{"compound": "tetragonal NaLiS", "space_group": "P4/nmm, No. 129", "system": "Pb on the Na site, 25% Pb-doped", "method": "r2SCAN+SOC", "remark": "doubtful: the moment doesn't fit the electron count, so bands are partly filled on this k-mesh", "net spin moment of the cell [μB]": 0.662, "largest spin moment on one atom [μB]": 0.192, "largest orbital moment on one atom, in size [μB]": 0.001}
{"compound": "orthorhombic ordered InP₀.₅As₀.₅", "space_group": "Pmm2, No. 25", "system": "neutral In vacancy (site 2 of 5), 32-atom supercell", "method": "optB88-vdW", "remark": "doubtful: the moment doesn't fit the electron count, so bands are partly filled on this k-mesh", "net spin moment of the cell [μB]": 1.163, "largest spin moment on one atom [μB]": 0.142}
{"compound": "monoclinic Sn₂Ge₂AsO₇", "space_group": "Cm, No. 8", "system": "well-separated dopants", "method": "optB86b-vdW", "remark": "doubtful: the moment doesn't fit the electron count, so bands are partly filled on this k-mesh", "net spin moment of the cell [μB]": 1.879, "largest spin moment on one atom [μB]": 0.393}
{"compound": "triclinic Ga₂Al₃N₂P₃", "space_group": "P1, No. 1", "system": "neutral Ga vacancy (next to 3 N and 1 P), 30-atom supercell", "method": "r2SCAN-L", "remark": "doubtful: the moment doesn't fit the electron count, so bands are partly filled on this k-mesh", "net spin moment of the cell [μB]": 1.829, "largest spin moment on one atom [μB]": 0.250}